Formula, Space group, System, Method, Remark, Result
Sr₂HgGe, Fm3̄m, -, HSE06, -, theoretical band-gap energy 0.30 eV
KAg2BiCl6, R-3, -, HSE06, -, theoretical band-gap energy 4.50 eV
HfRhPtAu, Pmmm, -, PET-OMAD-S (machine-learned potential), without LO-TO splitting, maximum zone-center phonon frequency (no LO-TO splitting) 187 1/cm
Cd₂Zn₅S₇, R3m, -, GGA-PBEsol, -, "n_avg (long-wavelength limit, mean over directions) 2.487"
ordered Hf₀.₅Ti₀.₅NbGe, I4mm, -, PET-MAD-S 1.6 (machine-learned potential), -, average volume per atom 17.7 Å^3/atom
ordered Mg₀.₅Cd₀.₅Se, Pmn2₁, -, HSE06, -, E_form -1.01 eV atom⁻¹
BaSrBeAs₂, Cm, -, WC, doubtful: it includes the strain energy of another functional's geometry, excess enthalpy over a mechanical mixture of Cmc21 Sr₂BeAs₂ and Cmc21 Ba₂BeAs₂ 9.429 meV per atom
ordered GaAs₀.₅Sb₀.₅, Cm, uniaxially strained by -3% along [100], PET-OMat-S (machine-learned potential), without LO-TO splitting, maximum zone-center phonon frequency (no LO-TO splitting) 253 1/cm
Mn₂FeIn, F4̄3m, -, MS-B86bl, not the ground state, density of states N(E) averaged over approximately E_F ± 0.2 eV 1.153 states/eV per atom; ⟨v_F⟩ 2.641 10⁵ m/s; spin polarization around the Fermi energy -68.52 %; largest atomic spin magnetic moment 3.717 μ_B
ZrTiNbGa, Cmm2, -, LAK, -, density of states N(E) averaged over approximately E_F ± 0.4 eV 1.024 states/eV per atom
BeCdSeTe, Cc, -, GGA-PBEsol, -, "mean electronic dielectric constant ε_∞ 7.794; n_avg (long-wavelength limit, mean over directions) 2.792"
Zr₂MoC₂N, P3̄m1, -, GGA-PBEsol, -, average volume per atom 11.5 Å^3/atom